Computed values

Calculations on a free-standing Hf$_{0.5}$Zr$_{0.5}$O$_2$ slab (parent phase: tetragonal P42/nmc, orientation: (001), cation layers: 6) (hkl relative to a 3.6 Å × 3.6 Å × 5.2 Å cell, alternating Hf and Zr cation planes, each surface covered with 1 HF per 26 Å² cell) with HSE06 on r2SCAN+rVV10 geometries (remark: not checked against measurements; the film left that phase as it relaxed, and what it became depends on the search; sensitive to the arrangement of H) yield a magnitude of the vacuum potential step across the slab of 0.15 eV.
Calculations on a free-standing (110) film of 8 cation layers cut from tetragonal (P42/nmc) HfO2 (indexed on a 3.6 × 3.6 × 5.2 Å cell, in-plane lattice relaxed, with areas as cut, bare) with r2SCAN+rVV10 (remark: not checked against measurements) yield a magnitude of the vacuum potential step across the slab of 0.08 eV.
With HSE06 on r2SCAN+rVV10 geometries, we obtain for a free-standing ZrO$_2$ slab (parent phase: tetragonal P42/nmc, orientation: (112), cation layers: 8) (clean slab, indexed to a 3.6 × 3.6 × 5.2 Å bulk cell) (remark: not checked against measurements; it may have no barrier to the lower form; only metastable) a magnitude of the vacuum potential step across the slab of 0.01 eV.